## LiPtBr4 (P2_1/c)
r2SCAN+rVV10 results
hole mass (along b): 4.7 m_e
hole mass (at 12° from [10−1]): 15 m_e
hole mass (at 22° from [101]): 39 m_e

## As2P (C2/m)
r2SCAN+rVV10 results
hole mass (at 24° from [101]): 0.23 m_e
hole mass (along b): 0.99 m_e
hole mass (at 13° from [10−1]): 1.3 m_e